Simulation summary

PW91 gives CuAgRu (P3m1) (remark: doubtful) an avg. Fermi velocity vF of 3.764 10⁵ m/s.
DFT-PBE gives CdTe (I-4m2) (lattice fixed to that of HgTe) an avg. Fermi velocity vF of 11.66 10⁵ m/s.
PW91 gives WSe3 (Pm-3m) (remark: doubtful) an avg. Fermi velocity vF of 5.426 10⁵ m/s.
DFT-PBEsol predicts that SnAuCuAg (F-43m) has an avg. Fermi velocity vF of 10.99 10⁵ m/s.
DFT (LDA) gives FeCoNi (Imm2) an avg. Fermi velocity vF of 2.059 10⁵ m/s and a maximum local spin moment of 2.069 μB.
DFT-r2SCAN predicts that NiAs-type MoN (P6_3/mmc) (remark: doubtful) has an avg. Fermi velocity vF of 3.728 10⁵ m/s.
DFT-r2SCAN gives L12 Al3Lu (Pm-3m) (biaxial ε∥ = -1%, (001) plane) (remark: doubtful) an avg. Fermi velocity vF of 7.983 10⁵ m/s.
RPBE predicts that rock-salt ZrO (Fm-3m) (remark: doubtful) has an avg. Fermi velocity vF of 7.068 10⁵ m/s.
DFT-PBE gives Co2FeTl (Fm-3m) an avg. Fermi velocity vF of 5.192 10⁵ m/s and a maximum local spin moment of 2.896 μB.
PW91 predicts that SnNb3 (Pm-3m) (biaxial ε∥ = -1%, (111) plane) (remark: doubtful) has an avg. Fermi velocity vF of 2.978 10⁵ m/s.
DFT-PBE predicts that Heusler InFeCo2 (Fm-3m) has an avg. Fermi velocity vF of 5.270 10⁵ m/s and a maximum local spin moment of 2.829 μB.
DFT-r2SCAN predicts that RhCu2 (P-3m1) (remark: doubtful) has an avg. Fermi velocity vF of 3.937 10⁵ m/s.
DFT-PBEsol predicts that hcp Ir (P6_3/mmc) (biaxial ε∥ = -3%, (11-20) plane) (remark: doubtful) has an avg. Fermi velocity vF of 4.963 10⁵ m/s.
DFT (LDA) gives MnS (P6_3/mmc) (9 GPa) (remark: doubtful) an avg. Fermi velocity vF of 2.258 10⁵ m/s.
DFT-r2SCAN gives Tl3Ca (Pm-3m) (remark: doubtful) an avg. Fermi velocity vF of 9.297 10⁵ m/s.
DFT-PBEsol predicts that NiPtRu2 (P3m1) (biaxial ε∥ = -1%, (0001) plane) has an avg. Fermi velocity vF of 3.195 10⁵ m/s, an elastic strain energy of 4.644 meV atom⁻¹ and an avg. in-plane stress (+ = tension) of -5.711 GPa.
DFT-PBEsol gives PtAg (Pm-3m) an avg. Fermi velocity vF of 3.610 10⁵ m/s and a ΔE relative to P63/mmc of 227.2 meV atom⁻¹.
TPSS predicts that hcp Mg (P63/mmc) (remark: doubtful) has an avg. Fermi velocity vF of 8.883 10⁵ m/s.
SCAN predicts that CdAgHf2 (P4mm) (biaxial ε∥ = +3%, (001) plane) has an avg. Fermi velocity vF of 5.818 10⁵ m/s, an elastic strain energy of 9.049 meV atom⁻¹ and an avg. in-plane stress (+ = tension) of 2.815 GPa.
DFT-PBEsol gives IrGa2 (P4/mmm) (remark: doubtful) an avg. Fermi velocity vF of 6.947 10⁵ m/s.
WC predicts that hexagonal close-packed Ni (remark: doubtful) has an avg. Fermi velocity vF of 2.012 10⁵ m/s.
DFT-PBE gives hcp Al (P63/mmc) (remark: doubtful) an avg. Fermi velocity vF of 14.59 10⁵ m/s.
DFT-r2SCAN gives L12 ScPt3 (Pm-3m) (remark: doubtful) an avg. Fermi velocity vF of 4.021 10⁵ m/s.
DFT-PBEsol gives TiAl3-type Ga3Ta (remark: doubtful) an avg. Fermi velocity vF of 3.743 10⁵ m/s.
DFT-r2SCAN predicts that AgTe2Se (I4/mmm) (under uniaxial strain of -1.5% in the [001] direction) has an avg. Fermi velocity vF of 7.881 10⁵ m/s and an applied uniaxial stress (σ > 0 for tension) of -1.039 GPa.
RPBE gives Au (Im-3m) an avg. Fermi velocity vF of 13.62 10⁵ m/s, an elastic constant C11 of 112.6 GPa, an elastic constant C12 of 121.6 GPa and an elastic constant C44 of 47.12 GPa.
DFT (LDA) gives NiCoRu2 (P4/mmm) (lattice fixed to that of Fe2CoNi) (remark: doubtful) an avg. Fermi velocity vF of 2.771 10⁵ m/s.
DFT (LDA) gives B1 CdSe an avg. Fermi velocity vF of 4.486 10⁵ m/s, a VRH shear modulus G of 36.90 GPa, a Young's modulus (Voigt–Reuss–Hill average) of 95.99 GPa, an elastic constant C11 of 155.1 GPa, an elastic constant C12 of 42.97 GPa and an elastic constant C44 of 27.72 GPa. As measured, CdSe (P63mc) has a shear modulus of 15 GPa (polycrystal, 298 K) and a Young's modulus of 50 GPa.
DFT-r2SCAN predicts that Pb3Sr (Pm-3m) (biaxial ε∥ = +2%, (111) plane) (remark: doubtful) has an avg. Fermi velocity vF of 5.318 10⁵ m/s.
SCAN predicts that AgCo (Pm-3m) (remark: doubtful) has an avg. Fermi velocity vF of 5.006 10⁵ m/s.
rSCAN predicts that Zn3Au (Pm-3m) has an avg. Fermi velocity vF of 12.99 10⁵ m/s.
DFT-PBE predicts that Tl3Al (P-6m2) has an avg. Fermi velocity vF of 8.680 10⁵ m/s.